compound; space group; functional; result
Ni6Ga2H; Fm-3m; r²SCAN; "Ni–H nearest-neighbor distance 1.80 Å; Ni–Ga nearest-neighbor distance 2.52 Å"
CoNi5Pd12; Cmmm; r²SCAN; "Ni–Pd nearest-neighbor distance 2.57 Å; Co–Pd nearest-neighbor distance 2.59 Å"
VFe4Ga; Cmmm; r²SCAN; "distance between nearest iron atoms 2.44 Å; V–Fe nearest-neighbor distance 2.53 Å; Fe–Ga nearest-neighbor distance 2.55 Å"
NaAlMo2O8; P-3m1; r²SCAN; "Mo–O nearest-neighbor distance 1.72 Å; Al–O nearest-neighbor distance 1.88 Å; Na–O nearest-neighbor distance 2.51 Å"
WMo; Imma; r²SCAN; W–Mo nearest-neighbor distance 2.74 Å
Mg3Rh2Ga2; R-3m; r²SCAN; "Rh–Ga nearest-neighbor distance 2.52 Å; Mg–Rh nearest-neighbor distance 2.79 Å; distance between nearest magnesium atoms 2.81 Å"
CaMg2Br6; C2/m; r2SCAN+rVV10; "Mg–Br nearest-neighbor distance 2.66 Å; Ca–Br nearest-neighbor distance 2.85 Å"
NaTlInCl3; P21/m; r2SCAN+rVV10; "In–Cl nearest-neighbor distance 2.68 Å; Na–Cl nearest-neighbor distance 2.71 Å; Tl–Cl nearest-neighbor distance 3.04 Å"
C5H5AgClN5O4; P-1; r2SCAN+rVV10; "N–H nearest-neighbor distance 1.01 Å; C–H nearest-neighbor distance 1.08 Å; C–N nearest-neighbor distance 1.32 Å; distance between nearest nitrogen atoms 1.37 Å; O–Cl nearest-neighbor distance 1.44 Å; Ag–N nearest-neighbor distance 2.12 Å"
C10H18F6N4Si; P21/c; r2SCAN+rVV10; "H–C nearest-neighbor distance 1.08 Å; N–C nearest-neighbor distance 1.33 Å; Si–F nearest-neighbor distance 1.69 Å"
LaNi2Zn2; I4/mmm; r²SCAN; "distance between nearest nickel atoms 2.40 Å; Ni–Zn nearest-neighbor distance 2.48 Å; La–Ni nearest-neighbor distance 3.06 Å"
vacancy-ordered double perovskite Rb2MoBr6; -; r2SCAN+U+rVV10; "Mo–Br nearest-neighbor distance 2.55 Å; Rb–Br nearest-neighbor distance 3.70 Å"
Cs2BaPuO6; Fm-3m; r²SCAN; "Pu–O nearest-neighbor distance 1.97 Å; Ba–O nearest-neighbor distance 2.65 Å; Cs–O nearest-neighbor distance 3.28 Å"
Ag2FeGeS4; I-4; r²SCAN; "Ge–S nearest-neighbor distance 2.24 Å; Fe–S nearest-neighbor distance 2.31 Å; Ag–S nearest-neighbor distance 2.54 Å"
Mo2RhPt5; Amm2; r²SCAN; "distance between nearest platinum atoms 2.67 Å; Rh–Pt nearest-neighbor distance 2.68 Å; Mo–Pt nearest-neighbor distance 2.74 Å; Mo–Rh nearest-neighbor distance 2.75 Å"
MgRh4In3; I4/mmm; r²SCAN; "Rh–In nearest-neighbor distance 2.73 Å; Mg–Rh nearest-neighbor distance 2.75 Å"
Pd6BiSb2; P-62m; r²SCAN; "Pd–Sb nearest-neighbor distance 2.63 Å; Pd–Bi nearest-neighbor distance 2.83 Å"
Mn2Pd6Cu; P42/mnm; r²SCAN; "Pd–Cu nearest-neighbor distance 2.60 Å; Mn–Pd nearest-neighbor distance 2.67 Å"
C12H12N2O2S2Zn; Fdd2; r2SCAN+rVV10; "H–C nearest-neighbor distance 1.08 Å; C–O nearest-neighbor distance 1.30 Å; N–C nearest-neighbor distance 1.36 Å; C–S nearest-neighbor distance 1.73 Å; Zn–O nearest-neighbor distance 1.96 Å"
La2OBr3; C2/m; r2SCAN+rVV10; "La–O nearest-neighbor distance 2.39 Å; La–Br nearest-neighbor distance 3.00 Å"
GaAl2B28; P1; r²SCAN; "distance between nearest boron atoms 1.71 Å; Al–B nearest-neighbor distance 2.06 Å; Ga–B nearest-neighbor distance 2.14 Å"
GdAmV2O8; I-4m2; r²SCAN; "V–O nearest-neighbor distance 1.71 Å; Gd–O nearest-neighbor distance 2.36 Å; Am–O nearest-neighbor distance 2.37 Å"
Ca2CuIn3; Cm; r²SCAN; "Cu–In nearest-neighbor distance 2.66 Å; Ca–In nearest-neighbor distance 3.24 Å"
PaS4I; P21/m; r2SCAN+rVV10; "distance between nearest sulfur atoms 2.08 Å; Pa–S nearest-neighbor distance 2.71 Å; Pa–I nearest-neighbor distance 2.99 Å"